Computed values

compound	system	theory	remark	highest optical phonon frequency at Γ [1/cm]
bismuth triiodide	isolated sheet	PET-OMat-S (machine-learned potential)	without LO-TO splitting	141